DFT results

## a 2-atom Nb cluster on bare CoSi2(111), ending in a Si-Co-Si trilayer, lowest form found, unreacted with the surface
RPBE results
remark: the same calculation in r2SCAN+rVV10 missed its lab check
binding energy per atom against isolated adatoms (positive if bound): -1.04 eV
energy to detach one atom as an isolated adatom: -2.08 eV
energy per atom relative to the bulk metal: 0.59 eV
binding energy per atom against free atoms (positive if bound): 5.79 eV

## cluster of 6 iridium atoms on the (0001) face of α-Al2O3 fluorinated with 15.3 bridging fluorine atoms per square nanometer, most stable structure located, not reacted with the substrate
HSE06+D3(BJ)//r²SCAN+rVV10 results
remark: the same calculation in r2SCAN+rVV10 missed its lab check
binding energy per atom against isolated adatoms (positive if bound): 3.23 eV
binding energy per atom against free atoms (positive if bound): 3.58 eV
energy to split into adsorbed clusters of 4 and 2 atoms: 5.32 eV

## cluster of 2 In atoms on the bare RuAl(110) surface, most stable structure located, not reacted with the substrate
r²SCAN+rVV10 results
remark: this method missed its lab check; the program warned about an electronic state; the slab's magnetism may be an artefact
binding energy per atom against isolated adatoms (positive if bound): 0.03 eV
energy to detach one atom as an isolated adatom: 0.06 eV
binding energy per atom against free atoms (positive if bound): 3.55 eV

## Co6 adsorbed on the α-cristobalite SiO2(101) surface with 4.9 Si-H groups per nm², most stable structure located, not reacted with the substrate
r²SCAN+rVV10 results
remark: this method missed its lab check; rests on an intact structure that is metastable against reacting with the surface
binding energy per atom against isolated adatoms (positive if bound): 2.22 eV
binding energy per atom against free atoms (positive if bound): 2.65 eV
energy to split into adsorbed clusters of 4 and 2 atoms: 3.21 eV
energy to split into adsorbed clusters of 3 and 3 atoms: 3.66 eV

## cluster of 4 Bi atoms on the bare ZrN(100) surface, most stable structure located, not reacted with the substrate
RPBE results
remark: the same calculation in r2SCAN+rVV10 missed its lab check
binding energy per atom against isolated adatoms (positive if bound): 0.22 eV
binding energy per atom against free atoms (positive if bound): 2.41 eV
energy to split into adsorbed clusters of 2 and 2 atoms: 0.94 eV

## Nb_2 on β-Si3N4(10-10) (4.5 NH2 nm⁻² and 4.5 NH nm⁻²), most stable structure located, not reacted with the substrate
GGA-PBEsol results
remark: the same calculation in r2SCAN+rVV10 missed its lab check; may include a change of the surface itself; rests on an intact structure that is metastable against reacting with the surface
binding energy per atom against isolated adatoms (positive if bound): 1.92 eV
energy to detach one atom as an isolated adatom: 3.85 eV
energy per atom relative to the bulk metal: 3.90 eV

## Mg_4 on clean rutile TiO2(110), most stable structure located, not reacted with the substrate
rev-vdW-DF2 results
remark: the same calculation in r2SCAN+rVV10 missed its lab check; depends on the slab's thickness
binding energy per atom against isolated adatoms (positive if bound): -0.21 eV
energy per atom relative to the bulk metal: -0.59 eV
binding energy per atom against free atoms (positive if bound): 1.96 eV
energy to split into adsorbed clusters of 2 and 2 atoms: -1.02 eV

## Zn 6-atom cluster supported on TiN(111) with a complete O layer occupying the next layer of N sites, most stable structure located, not reacted with the substrate
RPBE results
remark: the same calculation in r2SCAN+rVV10 missed its lab check; a larger cell may hold a lower, longer shape; an idealized termination
binding energy per atom against isolated adatoms (positive if bound): 0.27 eV
energy to detach one atom as an isolated adatom: 0.30 eV
energy per atom relative to the bulk metal: 0.46 eV
binding energy per atom against free atoms (positive if bound): 0.28 eV
energy to split into adsorbed clusters of 4 and 2 atoms: 0.49 eV
energy to split into adsorbed clusters of 3 and 3 atoms: 0.34 eV

## In_3 on clean β-Mo2N(001), most stable structure located, not reacted with the substrate
RPBE results
remark: the same calculation in r2SCAN+rVV10 missed its lab check
binding energy per atom against isolated adatoms (positive if bound): 0.09 eV
energy to detach one atom as an isolated adatom: 0.29 eV
binding energy per atom against free atoms (positive if bound): 2.28 eV

## 2-atom In nucleus on an Ag(111) substrate, most stable structure located, not reacted with the substrate
GGA-PBEsol results
remark: the same calculation in r2SCAN+rVV10 missed its lab check
binding energy per atom against isolated adatoms (positive if bound): 0.10 eV
energy to detach one atom as an isolated adatom: 0.20 eV
binding energy per atom against free atoms (positive if bound): 2.61 eV

## a 4-atom Mg cluster on bare C54-TiSi2(001), lowest form found, unreacted with the surface
RPBE results
remark: the same calculation in r2SCAN+rVV10 missed its lab check; rests on an intact structure that is metastable against reacting with the surface; the thin slab distorts; the surface is metastable, as it has a lower form
binding energy per atom against isolated adatoms (positive if bound): 0.45 eV
energy to detach one atom as an isolated adatom: 0.57 eV
energy per atom relative to the bulk metal: 0.19 eV
binding energy per atom against free atoms (positive if bound): 1.14 eV
energy to split into adsorbed clusters of 2 and 2 atoms: 0.90 eV

## Mg_4 supported on non-terminated Ge(100) with a p(2×2) buckled-dimer structure, most stable structure located, not reacted with the substrate
HSE06+D3(BJ)//r²SCAN+rVV10 results
remark: the same calculation in r2SCAN+rVV10 missed its lab check; an atom lies within the surface; the flat form isn't level
binding energy per atom against isolated adatoms (positive if bound): 0.20 eV
binding energy per atom against free atoms (positive if bound): 1.96 eV
energy to split into adsorbed clusters of 2 and 2 atoms: 0.39 eV